La2AsBi [R-3m, rhombohedral], (10-10) surface plane, d_slab = 7.7 Å by HSE => calculated E_gap 0.00 eV
HfNb2P [Cmcm, orthorhombic] by HSE => calculated E_gap 0.00 eV